Simulation summary

crystal & symmetry & system & functional & r2SCAN BTE 4ph share of heat-carrying phonon scattering at T = 300 K [%] & mean free path above which phonons carry half of the heat at 300 K (Boltzmann transport, r²SCAN) [nm] \\
\hline
Mo3W2Mg3N10 & #160 & temperature: 300 & r2SCAN & 1.8 & 102.7 \\
AgTiO5As & #33 & temperature: 300 & r²SCAN+rVV10 & 19.1 & 0.8 \\